At the rev-vdW-DF2 level, subsurface interstitial S under the Rh(110) surface (1.6 S atoms/nm², most stable site up to 2.15 Å deep) (remark: a host atom moved far off its site) shows a vibrational frequency of S in the fixed host (lowest of three modes) of 242 cm⁻¹, a vibrational frequency of S in the fixed host (middle of three modes) of 305 cm⁻¹ and a vibrational frequency of S in the fixed host (highest of three modes) of 426 cm⁻¹.